Computed values

crystal	space group	method	result
Ca₄AsI₅	C2/m, monoclinic	r2SCAN+rVV10	b-axis hole effective mass 0.39 m_0; hole band mass in a direction inclined at 4° to [001] 5.3 m_0; mh* (4° from a*) 18 m_0
Hf₅VFe₄	P4/mmm, tetragonal	r2SCAN	calculated E_gap 0.00 eV
MnAlCrO₄	Imma, orthorhombic	r2SCAN+U	electron m* (∥ c) 0.91 m_0; electron effective mass along the b axis 1.1 m_0; electron effective mass along [100] 1.5 m_0
CdZn4O5	I-4m2	r2SCAN	rigidity modulus 32.5 GPa; Young's modulus E 90.6 GPa; lateral contraction ratio ν 0.39; ρ 5.99 g/cm³; B 140 GPa; universal anisotropic index 1.6